DFT results

Task: estimate the r2SCAN, with a whole hole result for ordered Hf0.25Ti0.75N in Cmmm (element: N, hole: whole).
Answer: first-inflection energy of the nitrogen K absorption edge with a full 1s core hole 397.5 eV, energy of the first absorption maximum at the nitrogen K edge in the full-core-hole (FCH) approximation 399.0 eV, full-core-hole (FCH) N 1s photoabsorption cross section at the lowest-energy peak 1.321 Mb and position of the most intense feature in the nitrogen K-edge spectrum calculated with a full 1s hole 400.7 eV